First-principles data

Crystal & Space group & Method & Formation energy [eV/atom] & experiment \\
\hline
Ag2ZnGeS4 & Pc & PBEsol+D3(BJ) & -0.48 & Ag2ZnGeS4 (phase not stated): formation enthalpy = -449.2 kJ/mol, or -0.582 eV/atom (298.15 K, from equilibrium with GeS, GeS2 and ZnS, extrapolated from about 500 K, EMF of galvanic cells) \\